Simulation summary

Within RPBE, C diffusion along the Σ19 (331)[1-10] symmetric tilt grain boundary in fcc Cu (remark: the same calculation in r2SCAN missed its lab check) is found to have a segregation energy from its most stable site in bulk Cu (negative if bound) of -0.63 eV.